Relaxed structures from a DFT study of interstitial Zr at the 90° Shockley partial in Si (Fd-3m)

They can include metastable forms and reference structures, such as a clean host or a free molecule. Learned potentials proposed many of the starting structures, and made any amorphous part.

The defect in the dipole's cell (Si576Zr, charge +2), relaxed in r2SCAN:
577
Lattice="18.8602 -18.9094 0.0129 21.0645 18.9094 -0.0214 0 0 15.3992" pbc="T T T"
Si 19.637 -16.152 0.016
Si 21.824 -15.344 0.02
Si 15.051 -13.009 0.011
Si 21.734 -12.987 0.016
Si 17.281 -12.212 0.014
Si 23.92 -12.156 0.017
Si 10.535 -9.845 0.021
Si 17.257 -9.845 0.015
Si 23.902 -9.813 0.015
Si 19.487 -9.057 0.015
Si 19.524 -6.697 0.019
Si 26.141 -6.691 0.011
Si 8.261 -5.876 0.013
Si 15.074 -5.901 0.011
Si 21.755 -5.904 0.018
Si 28.358 -5.936 0.03
Si 8.19 -3.503 0.001
Si 15.174 -3.534 0.012
Si 21.863 -3.548 0.021
Si 3.689 -2.753 0.018
Si 17.449 -2.764 0.016
Si 24.097 -2.747 0.022
Si 17.738 -0.415 0.025
Si 24.324 -0.395 0.024
Si 1.088 0.396 0.024
Si 19.976 0.39 0.013
Si 26.566 0.409 0.024
Si 20.244 2.739 0.019
Si 33.984 2.682 0.009
Si 7.332 2.793 0.005
Si 26.899 2.754 0.04
Si 13.735 2.888 0.025
Si 22.485 3.548 0.025
Si 15.945 3.592 0.017
Si 16.011 5.925 0.016
Si 22.603 5.905 0.016
Si 29.297 5.896 0.048
Si 18.224 6.687 0.011
Si 24.84 6.696 0.022
Si 31.558 6.663 0.028
Si 18.257 9.029 0.01
Si 11.642 9.058 -0.006
Si 24.884 9.059 0.01
Si 13.852 9.803 0.025
Si 20.459 9.835 0.003
Si 27.117 9.846 0.019
Si 20.437 12.189 -0.003
Si 27.103 12.218 0.002
Si 16.069 12.819 0.026
Si 22.64 12.992 -0.005
Si 22.551 15.35 -0.01
Si 18.16 16.092 -0.012
Si 34.92 -3.78 0.074
Si 28.429 -3.592 0.051
Si 30.643 -2.86 0.106
Si 3.352 -0.396 0.079
Si 7.627 0.431 0.074
Si 29.18 3.522 0.125
Si 13.843 12.135 0.054
Si 13.345 0.605 0.273
Si 31.071 -0.585 0.513
Si 11.131 0.614 1.263
Si 33.313 -0.603 1.642
Si 11.725 -3.423 1.811
Si 10.567 2.865 1.766
Si 16.298 -16.159 1.928
Si 18.506 -15.349 1.933
Si 18.413 -12.992 1.938
Si 25.019 -12.955 1.928
Si 13.886 -12.26 1.937
Si 20.623 -12.199 1.938
Si 13.889 -9.865 1.93
Si 20.596 -9.843 1.938
Si 27.187 -9.815 1.914
Si 16.132 -9.067 1.942
Si 29.407 -9.099 1.932
Si 22.806 -9.042 1.941
Si 29.409 -6.779 1.941
Si 16.17 -6.69 1.947
Si 22.841 -6.692 1.943
Si 9.437 -6.626 1.934
Si 18.42 -5.913 1.946
Si 25.058 -5.908 1.937
Si 11.691 -5.822 1.874
Si 25.153 -3.556 1.943
Si 4.841 -3.527 1.948
Si 33.746 -2.904 1.897
Si 20.777 -2.759 1.947
Si 14.064 -2.706 1.918
Si 27.571 -0.419 1.945
Si 23.247 0.407 1.945
Si 37.711 0.397 1.9
Si 16.957 2.743 1.947
Si 4.069 2.764 1.935
Si 32.692 3.373 1.928
Si 19.182 3.532 1.948
Si 6.221 3.613 1.909
Si 12.702 3.723 1.929
Si 32.709 5.799 1.915
Si 19.292 5.884 1.939
Si 12.726 6.03 1.937
Si 14.944 6.721 1.94
Si 21.511 6.693 1.941
Si 8.338 6.771 1.867
Si 14.956 9.047 1.947
Si 21.556 9.051 1.932
Si 17.168 9.789 1.947
Si 23.776 9.852 1.933
Si 23.762 12.215 1.925
Si 19.329 12.966 1.924
Si 25.982 13.019 1.928
Si 19.248 15.319 1.922
Si 21.422 16.139 1.915
Si 21.087 18.495 1.915
Si 9.421 -9.028 1.952
Si 31.602 -6.017 2.005
Si 18.525 -3.551 1.952
Si 27.371 -2.781 1.967
Si 7.064 -2.7 1.959
Si 14.528 -0.377 2.02
Si 21.004 -0.405 1.956
Si 4.479 0.419 2
Si 16.748 0.39 1.975
Si 30.34 2.646 2.014
Si 23.566 2.754 1.957
Si 25.836 3.54 1.982
Si 25.952 5.906 1.952
Si 28.21 6.676 1.989
Si 28.25 9.064 1.951
Si 17.157 12.118 1.961
Si 31.576 -3.688 2.065
Si 6.791 -0.335 2.11
Si 29.791 0.329 2.27
Si 11.233 -0.342 3.471
Si 34.257 0.336 3.657
Si 9.459 3.685 3.701
Si 26.089 -9.068 3.847
Si 12.775 -9.033 3.849
Si 12.797 -6.632 3.828
Si 10.665 -2.649 3.76
Si 36.57 -0.431 3.76
Si 1.099 0.408 3.838
Si 26.505 0.377 3.845
Si 33.973 2.697 3.818
Si 13.674 2.777 3.837
Si 36.196 3.529 3.827
Si 9.442 6.01 3.771
Si 20.431 12.181 3.848
Si 16.026 12.942 3.848
Si 22.63 12.986 3.847
Si 22.539 15.342 3.839
Si 18.119 16.136 3.822
Si 19.632 -16.146 3.862
Si 21.82 -15.34 3.868
Si 15.057 -13.014 3.856
Si 21.726 -12.99 3.865
Si 17.282 -12.215 3.861
Si 23.92 -12.192 3.862
Si 10.546 -9.868 3.862
Si 17.262 -9.85 3.862
Si 23.889 -9.849 3.863
Si 19.489 -9.062 3.864
Si 19.527 -6.703 3.866
Si 26.098 -6.74 3.861
Si 28.314 -6.039 3.861
Si 15.06 -5.875 3.871
Si 21.753 -5.907 3.868
Si 8.326 -5.795 3.868
Si 28.338 -3.731 3.874
Si 21.86 -3.553 3.868
Si 34.826 -3.617 3.856
Si 15.134 -3.499 3.88
Si 8.317 -3.381 3.858
Si 3.667 -2.758 3.863
Si 17.429 -2.752 3.882
Si 24.087 -2.758 3.867
Si 3.333 -0.401 3.866
Si 17.709 -0.403 3.946
Si 24.288 -0.404 3.866
Si 13.43 0.419 3.914
Si 19.972 0.388 3.913
Si 20.249 2.736 3.876
Si 26.959 2.709 3.897
Si 7.284 2.897 3.862
Si 15.892 3.537 3.866
Si 22.487 3.548 3.88
Si 29.34 5.831 3.913
Si 15.987 5.886 3.863
Si 22.611 5.909 3.866
Si 31.595 6.633 3.854
Si 18.206 6.655 3.866
Si 24.85 6.709 3.87
Si 11.636 6.768 3.858
Si 18.251 8.998 3.863
Si 11.637 9.088 3.864
Si 24.902 9.079 3.858
Si 13.857 9.805 3.872
Si 20.448 9.825 3.856
Si 27.139 9.886 3.865
Si 13.848 12.129 3.895
Si 27.147 12.272 3.851
Si 30.474 -2.874 4.004
Si 29.297 3.429 3.973
Si 7.698 0.608 4.127
Si 29.914 -0.623 4.487
Si 9.902 0.608 5.128
Si 27.719 -0.603 5.568
Si 10.434 2.853 5.634
Si 11.716 -3.436 5.745
Si 33.434 -0.441 5.681
Si 37.696 0.392 5.685
Si 8.35 6.75 5.721
Si 19.234 15.333 5.746
Si 21.102 18.506 5.731
Si 16.29 -16.16 5.777
Si 18.497 -15.356 5.789
Si 18.406 -12.998 5.79
Si 25.014 -12.941 5.802
Si 13.935 -12.206 5.781
Si 20.617 -12.207 5.792
Si 20.588 -9.851 5.793
Si 13.916 -9.83 5.772
Si 27.192 -9.826 5.768
Si 22.797 -9.057 5.788
Si 29.399 -9.067 5.8
Si 9.428 -9.045 5.79
Si 16.153 -9.049 5.786
Si 16.188 -6.682 5.786
Si 22.826 -6.711 5.794
Si 29.403 -6.744 5.808
Si 9.438 -6.642 5.787
Si 31.612 -6.015 5.828
Si 18.435 -5.909 5.792
Si 25.038 -5.938 5.789
Si 11.686 -5.833 5.768
Si 18.545 -3.551 5.795
Si 25.105 -3.602 5.797
Si 4.827 -3.538 5.779
Si 27.316 -2.888 5.783
Si 20.799 -2.756 5.8
Si 33.719 -2.806 5.761
Si 7.035 -2.7 5.773
Si 14.025 -2.702 5.829
Si 21.07 -0.408 5.819
Si 4.31 0.414 5.821
Si 23.308 0.403 5.815
Si 16.939 2.736 5.797
Si 4.063 2.776 5.785
Si 23.586 2.754 5.799
Si 19.171 3.517 5.795
Si 25.855 3.54 5.799
Si 32.84 3.51 5.775
Si 6.223 3.633 5.805
Si 12.648 3.58 5.763
Si 12.693 5.926 5.771
Si 19.291 5.869 5.786
Si 25.959 5.905 5.79
Si 32.779 5.883 5.771
Si 14.91 6.677 5.784
Si 21.508 6.686 5.787
Si 28.213 6.682 5.804
Si 14.94 9.014 5.788
Si 21.556 9.045 5.779
Si 28.253 9.065 5.785
Si 17.147 9.795 5.769
Si 23.774 9.846 5.779
Si 17.136 12.138 5.753
Si 23.758 12.208 5.769
Si 19.316 12.976 5.762
Si 25.973 13.011 5.77
Si 21.416 16.146 5.755
Si 31.595 -3.693 5.868
Si 6.522 -0.368 5.886
Si 16.585 0.395 5.871
Si 30.618 2.684 5.87
Si 14.263 -0.341 5.962
Si 31.255 0.376 6.098
Si 9.81 -0.372 7.313
Si 34.852 -3.666 7.638
Si 10.414 -2.679 7.6
Si 36.735 -0.427 7.641
Si 26.803 0.346 7.6
Si 34.534 0.366 7.568
Si 9.455 3.678 7.594
Si 9.433 6.002 7.649
Si 19.622 -16.151 7.719
Si 21.813 -15.346 7.724
Si 15.066 -12.999 7.711
Si 21.73 -12.989 7.719
Si 17.288 -12.203 7.718
Si 23.916 -12.158 7.719
Si 10.55 -9.86 7.717
Si 17.264 -9.837 7.717
Si 23.899 -9.816 7.717
Si 12.786 -9.052 7.699
Si 19.492 -9.051 7.719
Si 26.108 -9.034 7.695
Si 12.821 -6.666 7.68
Si 19.532 -6.691 7.723
Si 26.137 -6.694 7.713
Si 8.262 -5.876 7.708
Si 15.078 -5.899 7.713
Si 21.763 -5.899 7.723
Si 28.351 -5.931 7.732
Si 28.403 -3.587 7.739
Si 8.19 -3.503 7.699
Si 15.178 -3.533 7.715
Si 21.877 -3.541 7.73
Si 17.456 -2.762 7.721
Si 3.687 -2.748 7.716
Si 24.116 -2.746 7.727
Si 17.751 -0.415 7.736
Si 24.478 -0.404 7.678
Si 1.07 0.398 7.723
Si 19.998 0.384 7.731
Si 20.248 2.734 7.719
Si 27.009 2.71 7.681
Si 34.009 2.694 7.695
Si 7.329 2.795 7.705
Si 13.731 2.887 7.725
Si 22.488 3.541 7.716
Si 29.31 3.462 7.718
Si 36.213 3.545 7.697
Si 15.94 3.593 7.716
Si 16.008 5.926 7.711
Si 22.606 5.9 7.712
Si 29.349 5.854 7.709
Si 31.601 6.646 7.693
Si 11.637 6.743 7.692
Si 18.222 6.682 7.701
Si 24.844 6.692 7.71
Si 18.259 9.021 7.687
Si 11.639 9.067 7.7
Si 24.887 9.057 7.704
Si 13.856 9.796 7.713
Si 20.456 9.841 7.697
Si 27.118 9.85 7.705
Si 13.85 12.121 7.725
Si 20.435 12.196 7.686
Si 27.104 12.221 7.697
Si 16.042 12.907 7.668
Si 22.637 12.998 7.691
Si 22.549 15.356 7.682
Si 18.133 16.121 7.667
Si 30.62 -2.874 7.829
Si 3.341 -0.393 7.78
Si 7.625 0.433 7.774
Si 13.341 0.605 7.973
Si 31.158 -0.619 8.253
Si 11.127 0.614 8.962
Si 33.353 -0.661 9.296
Si 11.725 -3.422 9.51
Si 10.566 2.864 9.465
Si 16.294 -16.166 9.64
Si 18.412 -12.994 9.641
Si 25.02 -12.952 9.629
Si 13.89 -12.258 9.634
Si 20.623 -12.197 9.643
Si 13.893 -9.863 9.632
Si 20.601 -9.84 9.642
Si 27.188 -9.81 9.618
Si 16.135 -9.065 9.644
Si 29.402 -9.083 9.64
Si 9.423 -9.027 9.634
Si 22.812 -9.034 9.645
Si 16.175 -6.687 9.649
Si 22.854 -6.684 9.648
Si 9.437 -6.625 9.629
Si 18.426 -5.909 9.649
Si 25.073 -5.893 9.643
Si 11.691 -5.821 9.571
Si 4.839 -3.527 9.645
Si 33.796 -2.949 9.576
Si 14.063 -2.705 9.617
Si 27.674 -0.415 9.649
Si 23.373 0.391 9.62
Si 37.699 0.389 9.6
Si 16.957 2.746 9.645
Si 23.595 2.746 9.628
Si 4.069 2.766 9.634
Si 32.702 3.375 9.607
Si 19.182 3.535 9.642
Si 25.865 3.516 9.604
Si 6.22 3.614 9.609
Si 12.7 3.722 9.629
Si 32.717 5.8 9.616
Si 19.291 5.887 9.632
Si 25.965 5.89 9.622
Si 12.726 6.029 9.636
Si 14.944 6.719 9.637
Si 21.511 6.693 9.633
Si 28.217 6.675 9.629
Si 8.337 6.775 9.571
Si 14.958 9.044 9.638
Si 21.555 9.052 9.625
Si 28.253 9.063 9.626
Si 17.17 9.786 9.608
Si 23.775 9.852 9.625
Si 17.159 12.113 9.576
Si 23.76 12.215 9.619
Si 19.327 12.969 9.611
Si 25.981 13.018 9.623
Si 19.244 15.322 9.589
Si 21.419 16.14 9.605
Si 21.079 18.495 9.624
Si 18.502 -15.351 9.651
Si 29.409 -6.757 9.651
Si 31.624 -6.07 9.685
Si 31.642 -3.762 9.715
Si 18.537 -3.545 9.657
Si 25.181 -3.541 9.655
Si 20.795 -2.754 9.654
Si 27.406 -2.762 9.676
Si 7.062 -2.701 9.656
Si 14.527 -0.377 9.718
Si 21.084 -0.406 9.652
Si 4.476 0.42 9.698
Si 16.744 0.393 9.673
Si 30.356 2.68 9.693
Si 6.789 -0.335 9.808
Si 29.88 0.369 9.91
Si 11.23 -0.343 11.169
Si 34.198 0.235 11.345
Si 34.931 -3.772 11.45
Si 9.459 3.683 11.4
Si 12.773 -9.028 11.545
Si 12.796 -6.628 11.528
Si 10.662 -2.649 11.458
Si 36.563 -0.447 11.484
Si 1.107 0.406 11.538
Si 33.918 2.635 11.516
Si 13.676 2.776 11.534
Si 9.442 6.006 11.47
Si 24.855 6.699 11.547
Si 31.568 6.661 11.519
Si 18.246 9.011 11.547
Si 24.902 9.072 11.546
Si 20.428 12.178 11.539
Si 27.146 12.266 11.544
Si 16.07 12.824 11.507
Si 22.629 12.982 11.543
Si 22.533 15.337 11.533
Si 18.156 16.117 11.519
Si 19.647 -16.145 11.565
Si 21.832 -15.331 11.571
Si 15.034 -13.044 11.556
Si 21.738 -12.978 11.566
Si 17.269 -12.233 11.565
Si 23.933 -12.171 11.564
Si 17.255 -9.862 11.564
Si 10.539 -9.846 11.557
Si 23.913 -9.821 11.564
Si 19.486 -9.066 11.566
Si 26.117 -9.022 11.55
Si 19.532 -6.703 11.568
Si 26.153 -6.677 11.566
Si 15.059 -5.873 11.57
Si 21.763 -5.9 11.57
Si 28.373 -5.92 11.576
Si 8.323 -5.796 11.564
Si 28.474 -3.569 11.59
Si 15.134 -3.496 11.578
Si 21.881 -3.544 11.575
Si 8.314 -3.382 11.555
Si 3.664 -2.763 11.561
Si 30.695 -2.806 11.641
Si 17.429 -2.749 11.578
Si 24.118 -2.742 11.576
Si 3.337 -0.404 11.567
Si 17.721 -0.4 11.632
Si 24.388 -0.392 11.591
Si 13.427 0.42 11.61
Si 19.992 0.39 11.586
Si 26.643 0.411 11.577
Si 20.259 2.741 11.565
Si 26.918 2.758 11.569
Si 7.285 2.895 11.56
Si 15.893 3.542 11.565
Si 22.502 3.544 11.555
Si 29.196 3.525 11.571
Si 36.172 3.485 11.555
Si 15.988 5.892 11.563
Si 22.615 5.906 11.554
Si 29.307 5.897 11.584
Si 18.205 6.665 11.557
Si 11.636 6.764 11.557
Si 11.637 9.082 11.561
Si 13.861 9.785 11.574
Si 20.448 9.824 11.55
Si 27.139 9.878 11.551
Si 13.859 12.103 11.59
Si 31.018 -0.463 11.8
Si 7.699 0.606 11.825
Si 9.902 0.607 12.828
Si 10.436 2.851 13.333
Si 11.714 -3.434 13.443
Si 33.809 -1.014 13.419
Si 37.715 0.377 13.383
Si 8.353 6.752 13.419
Si 21.12 18.5 13.435
Si 16.306 -16.178 13.477
Si 18.511 -15.356 13.489
Si 18.41 -12.998 13.489
Si 25.019 -12.939 13.501
Si 13.917 -12.229 13.48
Si 20.622 -12.199 13.491
Si 13.896 -9.841 13.47
Si 20.598 -9.841 13.491
Si 27.197 -9.823 13.466
Si 16.14 -9.062 13.485
Si 29.403 -9.067 13.494
Si 9.418 -9.036 13.489
Si 22.812 -9.037 13.487
Si 16.18 -6.691 13.483
Si 22.852 -6.684 13.493
Si 29.411 -6.742 13.504
Si 9.434 -6.636 13.487
Si 31.623 -6.036 13.529
Si 18.428 -5.914 13.489
Si 25.072 -5.89 13.49
Si 11.683 -5.83 13.466
Si 18.539 -3.554 13.49
Si 4.825 -3.545 13.478
Si 25.175 -3.539 13.501
Si 33.915 -3.259 13.463
Si 20.792 -2.756 13.493
Si 27.415 -2.782 13.515
Si 7.033 -2.704 13.472
Si 14.023 -2.7 13.526
Si 21.06 -0.405 13.501
Si 27.662 -0.433 13.542
Si 4.317 0.412 13.519
Si 23.293 0.412 13.493
Zr 32.476 1.005 13.515
Si 16.944 2.739 13.493
Si 4.073 2.776 13.483
Si 23.568 2.762 13.495
Si 19.178 3.526 13.487
Si 6.229 3.635 13.504
Si 12.65 3.577 13.462
Si 25.826 3.56 13.498
Si 32.648 3.583 13.476
Si 12.697 5.921 13.468
Si 19.29 5.882 13.483
Si 25.942 5.921 13.489
Si 32.71 5.95 13.472
Si 14.912 6.677 13.489
Si 21.513 6.684 13.481
Si 28.193 6.698 13.507
Si 14.941 9.015 13.499
Si 21.555 9.043 13.475
Si 28.242 9.077 13.486
Si 17.156 9.776 13.476
Si 23.776 9.839 13.475
Si 17.15 12.112 13.466
Si 23.756 12.202 13.467
Si 19.327 12.958 13.466
Si 25.974 13.002 13.469
Si 19.247 15.312 13.452
Si 21.423 16.138 13.46
Si 31.648 -3.71 13.561
Si 6.525 -0.371 13.585
Si 16.587 0.398 13.557
Si 30.221 2.772 13.565
Si 14.263 -0.339 13.656
Si 29.916 0.353 13.836
Si 9.812 -0.373 15.014
Si 10.414 -2.679 15.301
Si 36.763 -0.454 15.334
Si 34.552 0.322 15.339
Si 9.457 3.676 15.292
Si 9.435 5.999 15.346
Si 12.778 -9.054 15.401
Si 26.111 -9.032 15.391
Si 12.816 -6.666 15.377
Si 36.209 3.532 15.369
Si 11.64 6.735 15.387
